Computed values

ωB97M-V//ωB97X-D3(BJ) predicts that the ligand redistribution SiH2(CH3)2(g) + BH3(g) → SiH3CH3(g) + BH2CH3(g) (remark: not checked against measurements) has a ΔrH(298 K) of -12.8 kJ mol⁻¹, a reaction Gibbs energy ΔrG at 100 °C and 1 bar of -19.5 kJ mol⁻¹, a reaction Gibbs energy ΔrG at 200 °C and 1 bar of -21.2 kJ mol⁻¹, a reaction Gibbs energy ΔrG at 300 °C and 1 bar of -22.8 kJ mol⁻¹ and a reaction Gibbs energy ΔrG at 400 °C and 1 bar of -24.4 kJ mol⁻¹.